Simulation summary

Task: estimate the HSE06 result for a nearest-neighbor Be_Si–P_C pair in 4H-SiC in No. 186 (4H polytype, charge 0, spin 1/2, on the hexagonal site of Si and the quasi-cubic site of C, about C1 symmetry, nucleus: C with 4 Si at 1.88 to 1.90 Å, 3.27 Å from the atom with the most spin).
Answer: principal ¹³C hyperfine coupling constant of smallest magnitude 2.05 MHz, intermediate-magnitude principal value of the ¹³C hyperfine tensor 2.12 MHz, largest-magnitude principal value of the ¹³C hyperfine tensor 13.9 MHz and core spin-polarisation contribution to the ¹³C Fermi contact term -4.35 MHz

Task: estimate the HSE06 result for a nearest-neighbor C_N–C_N pair in hexagonal BN (at the measured lattice, charge +1, spin 1/2, about C2v symmetry, nucleus: C with 3 B at 1.51 to 1.54 Å, part of the defect and with the most spin, mean of 2 alike).
Answer: principal ¹³C hyperfine coupling constant of smallest magnitude -10.2 MHz, intermediate-magnitude principal value of the ¹³C hyperfine tensor -11.1 MHz, largest-magnitude principal value of the ¹³C hyperfine tensor 61.0 MHz and core spin-polarisation contribution to the ¹³C Fermi contact term -26.4 MHz

Q: What does HSE06 give for vanadium (V, which isn't a vacancy) on C's site in C in Fd-3m (charge -1, spin 1, about Td symmetry, nucleus: C with 4 C at 1.49 to 1.56 Å, 2.57 Å from the atom with the most spin, mean of 12 alike)?
A: The principal ¹³C hyperfine coupling constant of smallest magnitude is 16.2 MHz, the intermediate-magnitude principal value of the ¹³C hyperfine tensor is 16.3 MHz, the largest-magnitude principal value of the ¹³C hyperfine tensor is 20.4 MHz and the core spin-polarisation contribution to the ¹³C Fermi contact term is -0.45 MHz.